DFT results

Calculations on triclinic Au4Cu5 in P-1 with DFT (r2SCAN) yield a states at the Fermi level per eV per atom of its element (Cu 3d) of 0.10 and a states at the Fermi level per eV per atom of its element (Au 5d) of 0.085.
Calculations on monoclinic As4Hf2NiPd3Ti in Pm with DFT (r2SCAN) yield a states at the Fermi level per eV per atom of its element (Hf 5d) of 0.14, a states at the Fermi level per eV per atom of its element (Ti 3d) of 0.38, a states at the Fermi level per eV per atom of its element (Ni 3d) of 0.14, a states at the Fermi level per eV per atom of its element (Pd 4d) of 0.052, a states at the Fermi level per eV per atom of its element (As 4s) of 0.003 and a states at the Fermi level per eV per atom of its element (As 4p) of 0.059.
With DFT (r2SCAN), we obtain for tetragonal BIrNi2Zn in P4/mmm a states at the Fermi level per eV per atom of its element (Ni 3d) of 0.20, a states at the Fermi level per eV per atom of its element (Ir 5d) of 0.17, a states at the Fermi level per eV per atom of its element (Zn 3d) of 0.001 and a states at the Fermi level per eV per atom of its element (B 2p) of 0.019.
With DFT (r2SCAN), we obtain for Am2Ta2O7 in Fd-3m a states at the Fermi level per eV per atom of its element (Am 6d) of 0.10, a states at the Fermi level per eV per atom of its element (Am 5f) of 1.17, a states at the Fermi level per eV per atom of its element (Ta 5d) of 1.42 and a states at the Fermi level per eV per atom of its element (O 2p) of 0.095.
With DFT (r2SCAN), we obtain for AlB2-type calcium disilicide a states at the Fermi level per eV per atom of its element (Ca 3d) of 0.38 and a states at the Fermi level per eV per atom of its element (Si 3p) of 0.32.
With DFT (r2SCAN), we obtain for tetragonal Ga5Ge3Sr2 in P-4m2 a states at the Fermi level per eV per atom of its element (Sr 4d) of 0.17, a states at the Fermi level per eV per atom of its element (Ga 4s) of 0.062, a states at the Fermi level per eV per atom of its element (Ga 4p) of 0.20, a states at the Fermi level per eV per atom of its element (Ge 4s) of 0.058 and a states at the Fermi level per eV per atom of its element (Ge 4p) of 0.19.
Calculations on cubic BiPtZr6 in Pm-3 with DFT (r2SCAN) yield a states at the Fermi level per eV per atom of its element (Zr 4d) of 0.60, a states at the Fermi level per eV per atom of its element (Pt 5d) of 0.11, a states at the Fermi level per eV per atom of its element (Bi 6s) of 0.022 and a states at the Fermi level per eV per atom of its element (Bi 6p) of 0.12.
With DFT (r2SCAN), we obtain for monoclinic CLa8Ni2 in C2/m a states at the Fermi level per eV per atom of its element (La 5d) of 0.97, a states at the Fermi level per eV per atom of its element (La 4f) of 0.097, a states at the Fermi level per eV per atom of its element (Ni 3d) of 0.27 and a states at the Fermi level per eV per atom of its element (C 2p) of 0.22.
With DFT (r2SCAN), we obtain for hexagonal CrPTi in P-62m a states at the Fermi level per eV per atom of its element (Ti 3d) of 0.30, a states at the Fermi level per eV per atom of its element (Cr 3d) of 0.81 and a states at the Fermi level per eV per atom of its element (P 3p) of 0.053.
Calculations on KTe6 in C2/c with r2SCAN+rVV10 yield a states at the Fermi level per eV per atom of its element (Te 5s) of 0.008 and a states at the Fermi level per eV per atom of its element (Te 5p) of 0.14.
With DFT (r2SCAN), we obtain for ZrAgZn11 in C2/m a states at the Fermi level per eV per atom of its element (Zr 4d) of 0.87, a states at the Fermi level per eV per atom of its element (Ag 4d) of 0.028 and a states at the Fermi level per eV per atom of its element (Zn 3d) of 0.005.
Calculations on Am4Pd3Cu in Pmm2 with DFT (r2SCAN) yield a states at the Fermi level per eV per atom of its element (Am 6d) of 0.41, a states at the Fermi level per eV per atom of its element (Am 5f) of 0.44, a states at the Fermi level per eV per atom of its element (Pd 4d) of 0.11 and a states at the Fermi level per eV per atom of its element (Cu 3d) of 0.048.
With DFT (r2SCAN), we obtain for hexagonal AlC2SnTi4 in P-6m2 a states at the Fermi level per eV per atom of its element (Ti 3d) of 0.57, a states at the Fermi level per eV per atom of its element (Al 3p) of 0.15, a states at the Fermi level per eV per atom of its element (Sn 5s) of 0.019, a states at the Fermi level per eV per atom of its element (Sn 5p) of 0.17 and a states at the Fermi level per eV per atom of its element (C 2p) of 0.030.
Calculations on Hf2ZrFeCu2Al3 in Amm2 with DFT (r2SCAN) yield a states at the Fermi level per eV per atom of its element (Hf 5d) of 1.04, a states at the Fermi level per eV per atom of its element (Zr 4d) of 1.01, a states at the Fermi level per eV per atom of its element (Fe 3d) of 1.15, a states at the Fermi level per eV per atom of its element (Cu 3d) of 0.18 and a states at the Fermi level per eV per atom of its element (Al 3p) of 0.36.
With DFT (r2SCAN), we obtain for CaAg4Sn12 in Im-3 a states at the Fermi level per eV per atom of its element (Ca 3d) of 0.19, a states at the Fermi level per eV per atom of its element (Ag 4d) of 0.044, a states at the Fermi level per eV per atom of its element (Sn 5s) of 0.054 and a states at the Fermi level per eV per atom of its element (Sn 5p) of 0.47.
Calculations on orthorhombic NiRh2Sb in Pmmn with DFT (r2SCAN) yield a states at the Fermi level per eV per atom of its element (Rh 4d) of 0.69, a states at the Fermi level per eV per atom of its element (Ni 3d) of 1.08, a states at the Fermi level per eV per atom of its element (Sb 5s) of 0.024 and a states at the Fermi level per eV per atom of its element (Sb 5p) of 0.23.
With r2SCAN+rVV10, we obtain for NpHTeI in R3m a states at the Fermi level per eV per atom of its element (Np 6d) of 0.10, a states at the Fermi level per eV per atom of its element (Np 5f) of 1.16, a states at the Fermi level per eV per atom of its element (H 1s) of 0.007, a states at the Fermi level per eV per atom of its element (Te 5s) of 0.006, a states at the Fermi level per eV per atom of its element (Te 5p) of 0.31 and a states at the Fermi level per eV per atom of its element (I 5p) of 0.12.
With DFT (r2SCAN), we obtain for tetragonal Ga2SrY2 in P4/mbm a states at the Fermi level per eV per atom of its element (Y 4d) of 0.76, a states at the Fermi level per eV per atom of its element (Sr 4d) of 0.33, a states at the Fermi level per eV per atom of its element (Ga 4s) of 0.010 and a states at the Fermi level per eV per atom of its element (Ga 4p) of 0.38.
Calculations on Ca12Ag6In in Im-3 with DFT (r2SCAN) yield a states at the Fermi level per eV per atom of its element (Ca 3d) of 0.64, a states at the Fermi level per eV per atom of its element (Ag 4d) of 0.021, a states at the Fermi level per eV per atom of its element (In 5s) of 0.006 and a states at the Fermi level per eV per atom of its element (In 5p) of 0.97.
Calculations on cubic Ba4Cu6F19 in I23 with r2SCAN+U yield a states at the Fermi level per eV per atom of its element (Ba 5d) of 0.013, a states at the Fermi level per eV per atom of its element (Cu 3d) of 0.96 and a states at the Fermi level per eV per atom of its element (F 2p) of 0.050.
Calculations on orthorhombic AlNi5Sc12 in Immm with DFT (r2SCAN) yield a states at the Fermi level per eV per atom of its element (Sc 3d) of 0.92, a states at the Fermi level per eV per atom of its element (Ni 3d) of 0.39 and a states at the Fermi level per eV per atom of its element (Al 3p) of 0.36.
Calculations on monoclinic MnZn4 in C2/m with DFT (r2SCAN) yield a states at the Fermi level per eV per atom of its element (Mn 3d) of 0.61 and a states at the Fermi level per eV per atom of its element (Zn 3d) of 0.008.
Calculations on tetragonal NiRh2 in P4/nmm with DFT (r2SCAN) yield a states at the Fermi level per eV per atom of its element (Ni 3d) of 1.11 and a states at the Fermi level per eV per atom of its element (Rh 4d) of 1.10.
With DFT (r2SCAN), we obtain for rhombohedral AlCu2IrSc4 in R-3m a states at the Fermi level per eV per atom of its element (Sc 3d) of 0.69, a states at the Fermi level per eV per atom of its element (Ir 5d) of 0.12, a states at the Fermi level per eV per atom of its element (Cu 3d) of 0.11 and a states at the Fermi level per eV per atom of its element (Al 3p) of 0.26.